Computed values

Formula; System; Method; Local p-channel spin population (PAW-sphere projection) [electrons]
monoclinic HfO₂; complex of a Ba-on-Hf substitution and an O vacancy, charge -3, spin 1/2, on the O site with 3 Hf at a mean 2.08 Å, about C1 symmetry, nucleus: O with 4 Hf at 2.13 to 2.23 Å, 5.32 Å from the atom with the most spin; HSE06; 0.003